Calculations on Pd5Cu4Ag [P4/mmm] with DFT-r2SCAN yield a bulk elastic modulus of 163 GPa.

With DFT-r2SCAN, we obtain for CsPO2F2 [Pnma, orthorhombic] a r2SCAN band gap without spin-orbit coupling of 6.16 eV.

Calculations on HoAgZrS4 [Imma] with DFT-r2SCAN yield a m_h* along a of 0.28 m₀, a hole mass parallel to the c-axis of 0.79 m₀ and a m_h* (∥ b) of 2.2 m₀.

Calculations on Ni3Pt4Zn [I4/mmm, tetragonal] with DFT-r2SCAN yield a worst-axis ρ_0λ of 12.5 ×10⁻¹⁶ Ω m² and a spin polarization P of the electric current of 43 %.

With DFT-r2SCAN, we obtain for Y2Ni2Pt5Ga [P4/mbm, tetragonal] an average volume per atom of 16 Å^3/atom.

With r2SCAN+rVV10, we obtain for RbLiNpS3 [Cmcm, orthorhombic] a m_h* along a of 2.0 m₀ and a hole mass parallel to the c-axis of 7.8 m₀.

Calculations on Sc4SbP2 [Cmcm] with DFT-r2SCAN yield a D(E_F) of 0.61 per eV per atom.

With DFT-r2SCAN, we obtain for Rb2Li3GaS4 [Ibam, orthorhombic] a hole mass parallel to the c-axis of 1.1 m₀, a m_h* along a of 2.1 m₀ and a m_h* (∥ b) of 4.2 m₀.

With DFT-r2SCAN, we obtain for high-pressure Ama2 LiBH4 an electron effective mass of 0.72 m₀.

Calculations on Ba2MgAu [R3m, rhombohedral] with r2SCAN+rVV10 yield a barium 5p occupation number per atom of 6.0, a mean energy of the filled barium 5p states measured from the Fermi level of -14.50 eV, a gold 5d occupation number per atom of 9.8 and a mean energy of the filled gold 5d states measured from the Fermi level of -4.79 eV.

With DFT-r2SCAN, we obtain for ZrPN3 [C2/c, monoclinic] a bulk elastic modulus of 201 GPa.

With DFT-r2SCAN, we obtain for Y4AlS3 [Cmmm] an imaginary part of the dielectric constant due to interband transitions at 3 eV of 6.6 and an imaginary part of the dielectric constant due to interband transitions at 5 eV of 5.2.

Calculations on KTiI3 [P1, triclinic] with r2SCAN+U+rVV10 yield a conduction-band density-of-states effective mass of 9.9 m₀, an effective density of states in the conduction band at 300 K of 7.8e+20 cm⁻³, a spacing of the two lowest conduction bands in the spin channel of the CBM of 0.26 eV, a ΔE from CBM to opposite-spin CBM of 0.00 eV, a hole DOS mass m_dh of 9.7 m₀ and a N_v at 300 K of 7.6e+20 cm⁻³.

With DFT-r2SCAN, we obtain for Ti4AlAsN2 [P-6m2, hexagonal] an optical dielectric constant (real part, 633 nm) of 4.7 and an absorptive part ε_2 of the complex permittivity for 633 nm light of 22.

With r2SCAN+rVV10 shifted to the HSE06 gap, we obtain for Ba3Pr2UAs6 [C2/m, monoclinic] a static refractive index n(0) of 3.53, an electronic dielectric constant of 12.4, a real part of the complex refractive index at 589 nm of 3.51, a long-wavelength birefringence of 0.208, an optical anisotropy Δn (589 nm) of 0.357 and an energy at which direct absorption first reaches 1 per micrometre of 1.08 eV.

With DFT-r2SCAN, we obtain for Hf5VFe4 [P4/mmm, tetragonal] a V_zz at the V nucleus of 3.84 ×10²¹ V/m², a V-site field-gradient asymmetry parameter of 0.00, a modulus of the vanadium nuclear quadrupole coupling e²Qq/h of 4.83 MHz and a highest ν_NQR(V) of 1.03 MHz.